Calculated properties

1. Cd7S5SeTe in R3m, rhombohedral, under 1.5 GPa: r2SCAN density of states within about 0.4 eV of the Fermi energy 0.089 states/eV per atom
2. YBO3 in R-3c, rhombohedral: PBEsol S-wave velocity of the polycrystalline material 3.699 km/s, Debye temperature derived from elastic moduli 543.1 K
3. AuCuIn2Sb4 in P3m1, trigonal: r2SCAN calculated density 8.030 g cm⁻³, ⟨dNN⟩ 2.848 angstrom, lattice constant a 4.335 angstrom, c 12.42 angstrom, mean first-shell distance ⟨R⟩ for the Sb site 2.929 angstrom
4. RhGa2 in Fm-3m: rSCAN density of states within about 0.2 eV of the Fermi energy 0.459 states/eV per atom, ⟨vF⟩ 8.752 10⁵ m/s
5. pseudocubic Si3P4 in P-43m, cubic: r2SCAN E_form -0.14 eV/atom
6. Ga5H9 in I4mm, tetragonal, under 2 GPa: LDA V/N 12.6 Å³ per atom
7. MnPdP in P-62m, hexagonal: HSE12s (remark: not the ground state) V/N 15.1 Å³ per atom
8. Ga7N2P5 in I-4m2, tetragonal: LAK V/N 18.0 Å³ per atom